Computed values

## HfZr3CN3 [P4mm], (110) surface, 6.9 Å film
HISS results
remark: doubtful: it includes the strain energy of another functional's geometry
surface energy per unit area: 1.65 J m-2

## AlCaMgZn2(100) surface [I-4m2], 6.3 Å film
r2SCAN meta-GGA results
surface energy per unit area: 1.00 J m-2

## Ag4RhSc5(101) surface [P4/mmm], 13.0 Å film
optB88-vdW results
remark: doubtful: it includes the strain energy of another functional's geometry
surface energy per unit area: 1.46 J m-2

## Zr2TaSi2 [P4/mbm], (100) surface, 13.7 Å film
vdW-DF-C09 results
remark: doubtful: it includes the strain energy of another functional's geometry
surface energy per unit area: 3.04 J m-2

## Ga2O6Sr3(101) surface [I4/mmm], 7.6 Å film
MS1 results
remark: doubtful: it includes the strain energy of another functional's geometry
surface energy per unit area: 0.78 J m-2

## Co3Ni2Ru2(11-20) surface [R3m], 5.1 Å film
DFT (PBEsol) results
surface energy per unit area: 2.81 J m-2

## Mo3Ti4(010) surface [Cm], 4.7 Å film
PET-MAD-S 1.6 (machine-learned potential) results
surface energy per unit area: 2.64 J m-2

## MoCu4 [I4/mmm], (110) surface, 5.4 Å film
DFT (PBEsol) results
surface energy per unit area: 2.31 J m-2

## FeMoTi2(110) surface [P4/mmm], 4.3 Å film
EAM (force field) results
surface energy per unit area: 1.74 J m-2

## Pb2S3Sn(010) surface [Pmmn], 6.2 Å film
DFT-LDA results
remark: doubtful: it includes the strain energy of another functional's geometry
surface energy per unit area: 0.54 J m-2

## Cd4S3Te(11-20) surface [R3m], 8.5 Å film
SG4 results
remark: doubtful: it includes the strain energy of another functional's geometry
surface energy per unit area: 0.26 J m-2

## BaCuGa2(001) surface [Cmcm], 14.2 Å film
DFT (PBEsol) results
surface energy per unit area: 0.93 J m-2